Computed values

HSE06 hybrid DFT predicts that BeCu2SnSeS3 (space group #1) (at 5 GPa) has a mean atomic volume of 18.2 Å3/atom.
SevenNet-l3i5+D3(BJ) (machine-learned potential) gives AgAuS (space group #11) (-2% biaxial strain in the (100) plane) a lowest Γ-point phonon frequency excluding acoustic modes (imaginary reported as negative) of 17.68 1/cm.